Simulation summary

DFT (PBEsol) gives Zr replacing Y (ZrY) in YAu8Al2 (space group C2/m, #12) (1 in 4) a density of states N(E) averaged over approximately EF ± 0.4 eV of 0.290 states/eV per atom.
r2SCAN meta-GGA gives Bi replacing Ge (BiGe) in kesterite Cu2ZnGeS4 (1 in 4) a length of lattice vector a of 5.354 Å, a lattice parameter c of 10.69 Å, a doped-site bond distance d_avg, averaged over the 4 nearest neighbours of 2.607 Å and a lattice volume change on a per-atom basis of 3.328 %.
HSE06 hybrid DFT gives Ag replacing Fe (AgFe) in rhombohedral BiFeO3 (space group R3c, #161) (1 in 8) a calculated widest DOS gap near the Fermi level EF of 1.858 eV, a calculated HOMO-LUMO gap of 1.858 eV, a net spin magnetisation per cell of 3 μB and a maximum local spin moment of 4.064 μB.
r2SCAN meta-GGA predicts that In replacing Zn (InZn) in Mn3Pd4Zn (space group I4/mmm, #139) (1 in 4) has a density of states N(E) averaged over approximately EF ± 0.4 eV of 0.309 states/eV per atom, a degree of spin polarisation around EF of 3.43 %, a net spin magnetisation per cell of 0.271 μB and a maximum local spin moment of 4.256 μB.